DFT results

## KYbMo2O8 in Pbcn, orthorhombic
DFT (r2SCAN) results
electron DOS effective mass: 7.2 mₑ
effective DOS N_c (T = 300 K): 4.8e+20 per cm³
ΔE to next CB (same spin): 0.00 eV
separation between the spin-up and spin-down conduction band minima: 2.95 eV
effective mass of a hole (m*_h): 3.5 mₑ
m_dh*: 3.4 mₑ

## TaTeBr9 in P21/m, monoclinic
r²SCAN+rVV10 results
Ta–Br nearest-neighbor distance: 2.44 angstrom
Te–Br nearest-neighbor distance: 2.52 angstrom